DFT results

compound & case & functional & Ir-C distance in the transition state (breaking bond) [Å] & magnitude of the transition state's imaginary frequency (rigid slab) [cm-1] & net Bader charge on the adsorbate in the transition state [e] & zero-point correction to the forward barrier [eV] \\
\hline
the reaction Ir(Me-amd)(CO)* → Ir(Me-amd)* + CO* on Al/Ir-terminated IrAl(110) & Me-amd: N,N'-dimethylacetamidinate & rev-vdW-DF2 & 2.51 & 251 & -1.50 & -0.05 \\
loss of the CH3C(O)CC(CH3)O ligand from adsorbed Ir(CH3C(O)CC(CH3)O)(CO)2, giving Ir(CO)2* + CH3C(O)CC(CH3)O*, on Ir(211) & - & rev-vdW-DF2 & 2.57 & 73 & -0.43 & 0.01 \\